Calculated properties

hexagonal MoTaS4 in No. 187 was studied in PBE+D3(BJ), where its E_f equals -1.09 eV per atom.